Calculated properties

| formula | functional | lowest optical phonon at the zone centre (negative if imaginary) [cm⁻¹] |
|---|---|---|
| wurtzite copper(I) chloride | PBE+D3 | 36.86 |